Computed values

With DFT-LDA, we obtain for InAlGa2O6 [R3] (remark: doubtful: it includes the strain energy of another functional's geometry) an energy of mixing ΔE_mix (reference states: InGa3O6 and InAl3O6, both in space group R3) of 4.740 meV per atom.